First-principles data

Formula  Space group  Case  Functional  Result
Pt$_3$AuAl$_8$  Pm-3m  -  r²SCAN  a 5.933 Å; calculated density 7.936 g cm⁻³; average nearest-neighbour interatomic distance 2.559 Å
NbMo$_4$Pt$_2$Al  P-4m2  on the lattice of NbMo4Pt2Cu  HSE06  D(E) averaged from about 0.2 eV below to about 0.2 eV above E$_F$ 0.609 states/eV per atom